Simulation summary

1. Al4AsNP2 (Pm): DFT-PBEsol energy of mixing from Al4P3As and Al4N3As in the Amm2 structure 108.1 meV/atom